DFT results

V6RhGa in Pm-3, iron on the rhodium site (Fe_{Rh}), 1 of 4 replaced
functional: r2SCAN
average DOS within approximately ±0.4 eV of the Fermi level: 0.970 states/eV per atom

Cu3AsS4 in P-43m, O substituting for S, 1 in 16
functional: PBEsol
average DOS within approximately ±0.4 eV of the Fermi level: 0.405 states/eV per atom

NbIr7 in Fm-3m, ruthenium on the iridium site (Ru_{Ir}) (next to 12 Ir), 1 of 28 replaced
functional: r2SCAN
average DOS within approximately ±0.4 eV of the Fermi level: 0.704 states/eV per atom

Ca3Pt2Ge3 in P2_1/m
functional: LDA
average DOS within approximately ±0.4 eV of the Fermi level: 0.503 states/eV per atom